Relaxed structures from a DFT study of an O vacancy near the interface of SiO2 on relaxed Si0.25Ge0.75(001)

They can include metastable forms and reference structures, such as a clean host or a free molecule. Learned potentials proposed many of the starting structures, and made any amorphous part.

A periodic cell (Ge140H8O143Si132), relaxed in HSE06:
423
Lattice="11.2212 11.2212 0 -11.2212 11.2212 0 0.0683 0.5976 30.4881" pbc="T T T"
O -0.643 5.536 0.069
O -0.709 16.851 0.096
O -0.069 0.313 0.353
O -0.081 11.527 0.364
Ge 1.662 7.395 0.461
O -5.815 9.279 0.451
O 5.382 9.286 0.465
O -7.616 11.09 0.459
O 3.584 11.102 0.468
Ge -4.536 12.387 0.496
Ge 6.672 12.39 0.498
Ge 1.656 18.642 0.476
Si 4.796 4.811 0.729
Si -4.52 6.364 0.735
Si 4.797 16.044 0.725
Si -4.539 17.592 0.742
Si 1 1.469 0.797
Si -1.13 10.359 0.828
Si 10.092 10.371 0.804
Si 0.978 12.693 0.806
Si -1.566 4.48 0.885
Si -1.586 15.739 0.893
Si -5.321 8.36 1.718
Si 5.884 8.364 1.726
Si -8.444 11.58 1.818
Si 2.761 11.59 1.83
Ge 2.902 5.807 1.87
Ge -5.547 14.145 1.93
Ge 5.668 14.152 1.928
Ge 2.9 17.039 1.866
Ge 0.107 8.627 1.952
Ge -2.871 11.407 2.028
Ge 8.348 11.406 2.015
Ge 0.093 19.864 1.955
Ge -0.142 3.028 2.094
Ge -0.154 14.272 2.086
Ge -2.883 5.741 2.321
Ge -2.908 16.973 2.34
Ge 1.462 4.401 3.336
Ge -6.93 7.274 3.272
Ge 4.284 7.27 3.279
Ge -4.158 9.816 3.321
Ge 7.062 9.819 3.318
Ge -9.639 10.019 3.31
Ge 1.581 10.015 3.313
Ge -7.051 12.826 3.33
Ge 4.166 12.833 3.332
Ge 1.461 15.628 3.331
Ge -1.357 7.275 3.426
Ge -1.364 18.502 3.426
Ge -1.509 1.601 3.5
Ge -1.51 12.837 3.499
Ge -4.21 15.408 3.589
Ge 7.021 15.411 3.578
Ge 0.04 0.142 4.735
Si -8.309 8.624 4.749
Ge -5.627 11.308 4.684
Ge 5.593 11.312 4.681
Ge 0.037 11.368 4.732
Si 2.831 3.007 4.766
Ge -5.649 5.757 4.773
Ge 0.033 5.785 4.779
Ge 5.566 5.755 4.781
Si -2.741 8.614 4.836
Si 2.91 8.624 4.756
Si 8.476 8.617 4.837
Si 2.828 14.235 4.765
Ge 0.031 17.01 4.774
Si -2.78 2.939 4.984
Si -2.78 14.163 4.99
Ge 1.433 1.596 6.135
Ge -4.163 7.169 6.146
Ge 1.471 7.226 6.133
Ge 7.057 7.169 6.147
Ge 1.433 12.821 6.134
Ge 1.473 18.448 6.126
Si -1.363 4.383 6.199
Si 4.178 4.373 6.17
Si -6.99 9.979 6.15
Si -1.36 9.994 6.166
Si 4.232 9.982 6.152
Si 9.862 9.99 6.165
Ge -4.223 12.709 6.191
Ge 6.997 12.711 6.188
Si -1.361 15.608 6.199
Si 4.18 15.599 6.165
Ge -5.593 8.6 7.542
Ge 5.63 8.603 7.542
Ge -8.374 11.381 7.548
Ge 2.848 11.386 7.549
Ge 0.027 2.989 7.571
Ge -2.764 5.766 7.581
Ge 2.824 5.777 7.569
Ge 0.024 8.608 7.568
Ge 8.468 11.35 7.581
Ge -2.754 11.351 7.588
Ge -5.63 14.191 7.553
Ge 0.028 14.213 7.573
Ge 5.588 14.194 7.55
Ge -2.761 16.99 7.582
Ge 2.824 17 7.566
Ge 0.026 19.825 7.562
Ge -1.387 1.587 8.994
Ge 1.439 4.365 9.005
Ge -7.006 7.21 8.981
Ge -1.4 7.208 9.009
Ge 4.221 7.208 8.979
Ge -9.769 9.98 9.003
Ge -4.169 9.955 8.999
Ge 1.454 9.986 9.008
Ge 7.055 9.958 8.998
Ge -7.02 12.811 9.011
Ge -1.385 12.814 9
Ge 4.199 12.818 9.014
Ge -4.169 15.559 8.989
Ge 1.439 15.592 9.008
Ge 7.046 15.561 8.99
Ge -1.395 18.431 9.008
Ge -0.007 5.75 10.401
Si -2.799 8.594 10.411
Si 2.856 8.595 10.4
Ge -5.584 11.385 10.403
Ge 0.023 11.395 10.423
Ge 5.64 11.391 10.4
Si -8.381 14.223 10.409
Si -2.752 14.206 10.403
Si 2.838 14.231 10.415
Si 8.463 14.197 10.393
Ge -5.608 16.986 10.379
Ge -0.006 16.977 10.409
Ge 5.604 16.989 10.381
Si -2.792 19.818 10.405
Si 2.847 19.815 10.405
Ge 0.023 22.61 10.415
Si -1.416 9.973 11.741
Si -1.42 21.202 11.74
Si -1.404 4.341 11.776
Ge -4.212 7.192 11.789
Ge 1.45 7.163 11.758
Si -6.992 9.976 11.759
Si 4.241 9.977 11.754
Ge -9.767 12.843 11.805
Ge -4.139 12.82 11.791
Ge 7.074 12.829 11.799
Ge 1.451 12.855 11.817
Si -7.007 15.599 11.765
Si -1.402 15.577 11.794
Si 4.204 15.611 11.776
Ge -4.196 18.411 11.781
Ge 1.439 18.394 11.776
Ge -2.804 5.731 13.147
Ge -0.04 8.555 13.088
Ge -0.053 19.793 13.104
Ge 0.012 3.023 13.224
Ge 2.828 5.726 13.204
Ge -5.662 8.589 13.214
Ge 5.585 8.587 13.197
Ge -8.323 11.396 13.161
Ge -2.737 11.369 13.192
Ge 2.905 11.397 13.15
Ge 8.482 11.376 13.193
Ge -5.565 14.279 13.156
Ge 0.013 14.262 13.247
Ge 5.644 14.292 13.166
Ge -2.794 16.976 13.175
Ge 2.816 16.957 13.227
Ge 1.4 9.962 14.419
Ge 1.367 21.213 14.439
Ge -1.388 7.098 14.547
Ge 4.132 7.204 14.637
Ge -4.139 9.924 14.587
Ge 7.084 9.932 14.59
Ge -6.88 12.834 14.576
Ge -1.378 12.825 14.644
Ge 4.319 12.848 14.579
Ge 9.831 12.84 14.644
Ge -1.408 18.375 14.593
Ge 1.449 4.356 14.723
Ge -4.215 15.669 14.676
Ge 6.988 15.696 14.684
Ge 4.089 18.449 14.677
Ge 1.432 15.612 14.766
Si -2.713 8.526 15.935
Si 2.657 8.608 15.932
Ge 0.095 11.347 15.948
Ge -5.468 11.376 16.003
Ge 5.743 11.385 15.982
Si -8.327 14.111 16.03
Si -2.784 14.244 16.001
Si 8.414 14.253 15.994
Si -2.721 19.809 16.004
Si 2.597 19.87 15.975
Ge 0.068 22.592 15.976
Ge 0.009 5.822 16.128
Ge 5.564 5.902 16.115
Si 2.877 14.114 16.057
Ge 5.555 17.165 16.142
Ge -0.011 17.117 16.18
Ge 3.774 10.385 17.038
Si -0.909 9.515 17.103
Ge -7.467 10.415 17.052
Si -9.185 12.134 17.13
Si 2.048 12.091 17.127
Si 0.822 7.834 17.257
Si -4.002 12.778 17.348
Si 7.214 12.764 17.331
Si -1.017 20.892 17.284
Si -4.156 7.384 17.431
Si -6.952 15.519 17.375
Si 4.279 15.528 17.38
Si -4.174 18.557 17.409
Si 0.738 19.174 17.351
Ge -1.312 4.207 17.485
Ge -1.291 15.431 17.493
H -0.246 14.397 17.938
H -0.293 3.159 17.958
O -2.811 12.135 18.311
O 8.405 12.098 18.277
O -3.433 17.462 18.347
O -3.466 6.266 18.379
O 3.291 5.067 18.487
O 6.385 8.402 18.476
O -4.714 8.541 18.468
H 3.985 10.033 18.509
H -7.265 10.065 18.524
Si -5.669 13.899 18.535
Si 5.552 13.886 18.527
O 3.33 16.323 18.502
O -1.331 9.953 18.636
O 1.863 12.028 18.786
O -9.375 12.124 18.788
O 1.017 7.699 18.904
O -6.857 12.848 18.963
O 4.355 12.846 18.962
O 1 18.993 18.982
Si 9.173 10.912 19.092
Si -2.33 5.497 19.226
Si -2.317 16.707 19.231
Si -2.207 11.084 19.383
O 0.92 16.482 19.641
O 0.896 5.217 19.657
Si -8.275 12.837 19.738
Si 2.921 12.838 19.706
Si 2.4 15.868 19.746
Si 2.4 4.657 19.775
O -1.272 6.6 19.785
O 7.967 10.085 19.807
O 2.256 14.289 19.789
O -1.272 17.825 19.798
Si 6.737 9.057 19.912
O -4.995 14.398 19.919
O 6.228 14.394 19.904
O 2.353 3.082 19.968
Si 0.328 6.702 19.977
Si -4.548 9.146 19.962
O -3.499 10.366 20.05
Si 0.325 17.939 20.008
O 10.153 11.563 20.252
O -3.059 4.813 20.508
O -5.993 9.668 20.501
O 5.385 9.757 20.504
O -1.236 11.825 20.47
O -3.06 16.041 20.514
O 7.175 7.942 21.017
O -4.053 7.992 21.003
Si -4.503 15.481 20.988
Si 6.717 15.474 20.976
O -5.626 16.638 21.046
O 5.598 16.637 21.038
O 2.987 5.258 21.137
O 4.09 7.581 21.24
O -8.004 12.176 21.168
O 3.178 12.304 21.192
O 3.006 16.321 21.159
O 3.983 18.711 21.28
O 0.671 7.168 21.48
O 0.666 18.357 21.52
Si 4.262 6.041 21.691
Si -6.777 8.967 21.741
Si 4.537 9.059 21.712
Si 4.24 17.177 21.707
Si 10.608 11.357 21.809
Si -0.631 11.454 21.938
O 3.233 9.893 22.139
O -10.243 11.402 22.15
O -1.106 21.082 22.135
O -8.06 9.806 22.217
O -1.155 9.951 22.176
O 0.981 11.419 22.167
Si -8.638 11.317 22.366
Si 2.592 11.37 22.358
O -4.358 14.713 22.385
O 6.844 14.699 22.369
Si -4.264 7.964 22.61
Si 6.974 7.976 22.624
O 9.878 12.406 22.808
O -5.659 8.754 22.921
O 5.612 8.828 22.927
O -1.261 12.459 23.028
Si 0.533 6.923 23.067
Si 0.532 18.102 23.103
O -4.302 6.45 23.156
O -4.327 17.693 23.187
O 4.235 5.88 23.297
O 4.24 17.017 23.314
O -0.136 5.496 23.389
O 8.202 8.639 23.38
O -3.055 8.653 23.376
O -0.176 16.688 23.411
Si -1.545 9.139 23.5
Si -1.505 20.333 23.494
O -0.451 8.002 23.728
O 1.956 7.037 23.805
O -8.115 11.863 23.798
O 3.11 11.869 23.808
O 1.966 18.198 23.815
O -0.426 19.195 23.778
Si 6.605 14.233 23.887
Si -4.63 14.254 23.9
O -6 13.423 24.043
O -1.337 3.431 24.131
O 5.236 13.409 24.065
Si 9.381 13.14 24.167
O -3.475 13.212 24.325
Si -1.866 13.163 24.346
O 7.771 13.184 24.265
O -1.346 14.665 24.368
Si 3.227 6.325 24.482
Si 3.242 17.5 24.494
Si -1.06 4.934 24.585
Si -4.014 5.882 24.649
Si -1.074 16.202 24.662
Si -4.041 17.124 24.678
O -1.509 21.297 24.749
O -2.414 5.788 24.803
O -1.56 10.065 24.785
O -4.641 15.617 24.797
O 6.612 15.596 24.786
O -2.441 17.04 24.844
Si -7.121 12.592 24.854
Si 4.107 12.585 24.869
O 2.822 5.017 25.323
O 2.817 16.215 25.353
O 3.978 18.579 25.436
O 3.95 7.388 25.453
O 9.933 12.463 25.534
O -4.656 6.946 25.704
O -1.401 12.43 25.711
O 3.226 13.65 25.691
O -7.999 13.667 25.669
O -4.687 18.182 25.734
Si 10.292 10.943 25.936
O -6.451 11.57 25.936
O 4.766 11.558 25.949
O -0.278 4.984 25.989
Si -0.995 10.898 26.003
O -0.247 16.355 26.03
O 0.617 10.755 26.112
O 0.677 21.998 26.079
Si 3.229 3.88 26.386
Si -5.985 7.573 26.428
Si 3.232 15.081 26.411
Si 5.203 7.583 26.455
O -5.956 9.145 26.842
O 5.237 9.149 26.882
O -6.569 15.418 27.075
O 4.657 15.408 27.086
Si -6.678 10.563 27.2
Si 4.514 10.569 27.221
O 9.631 10.394 27.312
O -1.64 10.295 27.358
O -8.282 10.4 27.362
O 2.908 10.417 27.37
Si -9.753 11.017 27.475
Si 1.426 11.008 27.496
O 2.181 3.843 27.589
Si -0.504 5.014 27.579
O 2.184 15.043 27.612
Si -0.495 16.284 27.613
O 5.008 6.71 27.802
O -9.839 12.589 27.785
O 1.324 12.582 27.799
O 5.048 17.928 27.782
O -2.002 5.524 27.94
O -1.999 16.787 27.96
O -0.263 3.517 28.186
O 0.552 6.074 28.217
O -0.276 14.763 28.166
Si -5.988 16.382 28.227
Si 5.244 16.38 28.226
O 0.57 17.302 28.296
Si 1.208 2.847 28.38
Si 1.18 14.067 28.385
O 6.795 15.948 28.363
O -4.428 15.974 28.354
O -6.16 11.143 28.643
Si -0.899 21.01 28.646
O 0.667 21.457 28.643
Si -0.919 9.739 28.692
O 0.64 10.211 28.666
O 5.032 11.155 28.659
O -0.881 8.14 28.845
O -0.868 19.407 28.792
Si -3.148 5.402 29.071
Si -3.157 16.649 29.076
Si 0.173 7.053 29.457
Si 0.152 18.328 29.48
O -3.677 6.805 29.736
H -3.784 13.543 29.74
H 7.416 13.538 29.735
O -6.707 16.189 29.66
O 4.512 16.211 29.655
O -3.694 18.047 29.745
O 1.61 2.809 29.937
O -1.716 10.369 29.939
O 9.52 10.401 29.9
O 1.577 14.03 29.942
O -2.549 4.456 30.261
Si -6.101 11.318 30.281
Si 5.099 11.326 30.295
O -2.556 15.701 30.264
H 2.74 9.008 30.413
H 2.734 20.255 30.429
